First-principles data

We ran DD-RSH-CAM on a Ru_{i} center in o-HfO2 (Pca2_1) and found that its shortest Ru–O separation, defect charge +5 is 1.88 Å, its shortest Ru–O separation, defect charge +4 is 1.89 Å, its shortest Ru–O separation, defect charge +3 is 1.94 Å, its shortest Ru–O separation, defect charge +2 is 2.01 Å, its shortest Ru–O separation, defect charge +1 is 2.00 Å and its shortest Ru–O separation, defect charge 0 is 2.01 Å.